Q: What does DD-RSH-CAM give for a neutral O vacancy (site 1 of 5) in monoclinic Lu₂GeSiO₇ [Cm] (simulation box of 33 atoms)?
A: The calculated largest energy gap near the Fermi level is 6.516 eV and the calculated energy of the lowest unoccupied state relative to the highest occupied state is 6.516 eV.

Q: What does r2SCAN+SOC give for a neutral Cu antisite on the Pt site (site 3 of 3) in tetragonal Ca₂Pt₄CuSi₃ [P-4m2] (30-atom cell, μi = μi(pure element)) (remark: doubtful: it includes the strain energy of another functional's geometry)?
A: The formation enthalpy is 1.45 eV.

Task: estimate the AK13 result for orthorhombic B₅N₃PAs [Imm2].
Answer: calculated largest energy gap near the Fermi level 1.327 eV and calculated energy of the lowest unoccupied state relative to the highest occupied state 1.327 eV

Q: What does hybrid DFT (HSE06) give for rhombohedral ScF₃ [R-3c]?
A: The calculated largest energy gap near the Fermi level is 8.872 eV and the calculated energy of the lowest unoccupied state relative to the highest occupied state is 8.872 eV.

Task: estimate the vdW-DF2 result for a substitutional Br impurity at the O site in hexagonal Zr₃O [P6₃22] (substitution level 1/6).
Answer: density of states within about 0.4 eV of the Fermi energy 0.789 states/eV per atom

Q: What does PET-OMAD-S (machine-learned potential) give for orthorhombic SrCaMgP₂ [Cmc2₁] (remark: without LO-TO splitting)?
A: The highest optical phonon frequency at Γ is 346 cm^-1.

Q: What does AM05 give for the (11-20) face of hexagonal Sr₂NiCuP₂ [P-6m2] (9.9 Å thick)?
A: The density of states within about 0.2 eV of the Fermi energy is 0.524 states/eV per atom.

Q: What does DFT (r2SCAN) give for the (100) face of CrB-type YGe (4.2 Å thick)?
A: The density of states within about 0.2 eV of the Fermi energy is 0.542 states/eV per atom.

Q: What does PBEsol+DMFT give for Ni7Si [Fm-3m]?
A: The largest lasting magnetic moment of any d shell in the paramagnetic regime is 0.265 Bohr magnetons and the largest instantaneous d-shell magnetic moment is 1.045 Bohr magnetons.

Task: estimate the MS1 result for the (110) face of orthorhombic CsO [Cmce] (8.0 Å thick).
Answer: electron affinity 0.64 eV

Q: What does r2SCAN+rVV10 give for a neutral Pt vacancy in trigonal La₃Pt₂NiIn₃ [P31m] (27-atom cell, μi = μi(pure element))?
A: The formation enthalpy is 2.42 eV.

Task: estimate the DFT-PBEsol result for AlB3P4 [R3m].
Answer: density of states within about 0.4 eV of the Fermi energy 0.128 states/eV per atom